Calculated properties

Nd2AuP2O [C2/m, no. 12], (20-1)-oriented surface, Nd termination above P
functional: r2SCAN
out-of-plane displacement of outer neodymium atoms (positive away from the slab centre): -0.09 Å

LaHPo [P-6m2, no. 187], vacant hydrogen site (Va_H)
functional: r²SCAN with HSE06 band edges
emission linewidth at 300 K for hole capture by the 0 charge state: 0.22 eV